DFT results

## amorphous InGaZnO4 of low density (4.75 g/cm³), Ga atom (bonded to 4 O at 1.83 to 1.89 Å), defect-free, quenched sample 6
HSE06 on r2SCAN geometries results
remark: such values missed their lab check; a learned potential made the glass
quadrupole interaction constant C_Q of the ⁷¹Ga nucleus: -19.1 MHz

## amorphous indium gallium zinc oxide with an atomic ratio of In:Ga:Zn = 2:1:1, Ga atom (bonded to 4 O at 1.83 to 1.88 Å), defect-free, quenched sample 2
DFT (r2SCAN) results
remark: such values missed their lab check; a learned potential made the glass
quadrupole interaction constant C_Q of the ⁷¹Ga nucleus: 11.0 MHz
asymmetry ηQ of the quadrupole coupling tensor: 0.69

## amorphous In-Ga-Zn oxide (In:Ga:Zn = 1:3:6), Ga atom (bonded to 4 O; 3.23 Å from the defect) at an O vacancy (charge 0; the missing O was bonded to 1 Ga and 3 Zn; nearest metals Zn at 2.1 Å, Zn at 2.1 Å, Zn at 2.5 Å, Ga at 2.6 Å and Ga at 3.1 Å)
HSE06 on r2SCAN geometries results
remark: such values missed their lab check; a learned potential made the glass
quadrupole interaction constant C_Q of the ⁷¹Ga nucleus: 15.1 MHz

## a-InGaO (In:Ga = 2:1), Ga atom (bonded to 4 O; 2.80 Å from the defect) at interstitial H (charge -1; as a hydroxyl; nearest metals Ga at 2.4 Å, In at 2.6 Å, In at 2.6 Å, Ga at 2.8 Å and In at 2.9 Å)
DFT (r2SCAN) results
remark: such values missed their lab check; a learned potential made the glass; metals trap two of the electrons, and in HSE06 such forms are almost never as stable as charge +1
quadrupole interaction constant C_Q of the ⁷¹Ga nucleus: 16.4 MHz
asymmetry ηQ of the quadrupole coupling tensor: 0.79

## a-Ga₂O₃, Ga atom (bonded to 4 O at 1.82 to 1.89 Å) (the lower in coupling of 2 such), defect-free, quenched sample 3
DFT (r2SCAN) results
remark: such values missed their lab check; a learned potential made the glass
quadrupole interaction constant C_Q of the ⁷¹Ga nucleus: -17.4 MHz
asymmetry ηQ of the quadrupole coupling tensor: 0.80

## amorphous In-Ga-Zn oxide (In:Ga:Zn = 2:2:1), Ga atom (bonded to 5 O; to 4 O without the defect; 2.66 Å from the defect) at interstitial H (charge -1; as a hydroxyl; nearest metals Zn at 2.3 Å, Zn at 2.4 Å, Ga at 2.7 Å, Zn at 2.7 Å and Ga at 2.7 Å)
HSE06 on r2SCAN geometries results
remark: such values missed their lab check; a learned potential made the glass; the structure isn't a minimum in HSE06; metals trap two of the electrons, and in HSE06 such forms are almost never as stable as charge +1
quadrupole interaction constant C_Q of the ⁷¹Ga nucleus: -11.4 MHz

## a-InGaO (In:Ga = 1:5), Ga atom (bonded to 4 O; 3.81 Å from the defect) at an O vacancy (charge 0; the missing O was bonded to 3 Ga; nearest metals Ga at 1.5 Å, Ga at 1.6 Å, Ga at 2.3 Å, In at 3.1 Å and Ga at 3.4 Å)
DFT (r2SCAN) results
remark: such values missed their lab check; a learned potential made the glass
quadrupole interaction constant C_Q of the ⁷¹Ga nucleus: -21.8 MHz
asymmetry ηQ of the quadrupole coupling tensor: 0.41

## a-GaZnO (Ga:Zn = 5:1), Ga atom (bonded to 5 O at 1.86 to 1.97 Å), defect-free, quenched sample 2
LAK on r2SCAN geometries results
remark: such values missed their lab check; a learned potential made the glass
quadrupole interaction constant C_Q of the ⁷¹Ga nucleus: -11.2 MHz